crystal	method	Si 2p CLS (right atom) [eV]
dimer-reconstructed surface with HO–Si(O)–Si–Br units	VASP (PBE, half hole)	0.59
mixed FSi–SiBr dimer structure (ε = +2%)	r2SCAN ΔSCF with a full core hole	0.65
Si–NH–Si dimer bearing H<sub>2</sub>N on the left Si atom and CH<sub>3</sub> on the right	VASP (PBE, half hole)	0.99
Si–Si dimer with NC– on the left atom and –CH<sub>3</sub> on the right under −2% applied strain	VASP (PBE, half hole)	0.35
dimer-reconstructed surface with H<sub>3</sub>CO–Si(O)(O)–Si–F units	Quantum ESPRESSO (PBE, equivalent core)	1.21
dimer-reconstructed surface with H<sub>2</sub>N–Si(NH)–Si–H units	VASP (PBE, initial state)	-0.03
+1%-strained NC–Si(O)–O–Si–H dimer structure	Quantum ESPRESSO (PBE, equivalent core)	1.09
Cl–Si–CH<sub>2</sub>–Si–F dimer under +1.2% strain	r2SCAN ΔSCF with a full core hole	1.00
H3C–Si(O)–Si–NH2 dimers at +0.72% strain	r2SCAN ΔSCF with a full core hole	0.51
O-bridged dimer of Cl-terminated Si (left) and OCH<sub>3</sub>-terminated Si(O) (right)	r2SCAN ΔSCF with a full core hole	1.98
H3CO–Si(O)–Si–H dimers	VASP (PBE, initial state)	-0.13
F–Si(O)–Si–SH dimer under a strain of +1%	r2SCAN ΔSCF with a full core hole	0.51
NC–Si(μ-NH)Si–CH<sub>3</sub> dimer structure strained by −1%	VASP (PBE, half hole)	0.68
H–Si–Si(CH2)–H dimers	Quantum ESPRESSO (PBE, equivalent core)	0.19
H3CO–Si–Si–CH3 dimers at +1% strain	VASP (PBE, initial state)	0.04
F–Si(O)–O–Si–NH<sub>2</sub> surface dimer (ε = +2%)	r2SCAN ΔSCF with a full core hole	1.30
HS-Si(O)-Si-F dimer structure (ε = +0.5%)	VASP (PBE, half hole)	0.96
NC–Si–S–Si–H surface dimer	VASP (PBE, half hole)	0.40
H<sub>2</sub>P-Si-Si(O)-Br dimer structure (ε = +2%)	r2SCAN ΔSCF with a full core hole	1.29
H–Si(NH)–Si–F dimer configuration at strain ε = +0.5%	VASP (PBE, half hole)	0.87
H<sub>3</sub>C–Si–S–Si–H surface dimer	VASP (PBE, half hole)	0.59
H–Si(O)(O)–O–Si–OH surface dimer (ε = +0.5%)	r2SCAN ΔSCF with a full core hole	1.75
Cl–Si(O)–Si–Cl dimers	VASP (PBE, half hole)	0.66
H3C–Si–CH2–Si–H dimers at +2% strain	r2SCAN ΔSCF with a full core hole	0.39